With DFT (PBEsol), we obtain for a Cl_O center (site 5 of 7) in LaTi3O7 [#11] (site fraction 1/28) a density of states within about 0.4 eV of the Fermi energy of 0.398 states/eV per atom.

Calculations on a Fe_Cu center in CuWO3F2 [#11] (site fraction 1/4) with r2SCAN+rVV10 yield a ΔE_sub of -1.9 eV.

With HSE06+D3, we obtain for Ag2Se3STa2O14 [#6] a computed energy band gap of 3.8 eV.

With DFT-LDA, we obtain for the (010) surface of Zr4Co [Ibam] (12.6 Å film) (remark: doubtful: it includes the strain energy of another functional's geometry) an E_surf of 1.6 J/m2.